Crystal, Theory, Total energy change from the initial state [eV]
"SiC: 4H-SiC with 3 C removed, structure 7da9e4", PBEsol, -0.17